Crystal	Space group	Method	ΔEf [eV per atom]
Hf2CBi	P63/mmc	DFT (r2SCAN)	-0.66
Ca3YTi4O12	Im-3m	r2SCAN+rVV10	-3.45
ScBe3As3	R-3	r2SCAN+rVV10	-0.61
BaLa2O4	Cmce	hybrid DFT (HSE06)	-3.05
KNa2Sb	Fm-3m	r2SCAN+rVV10	-0.59
MgSiTeO6	P-31c	DFT (r2SCAN)	-2.16
Pd4Si	Cmmm	DFT (r2SCAN)	-0.47
Li2TcF6	P42/mnm	DFT (r2SCAN)	-2.84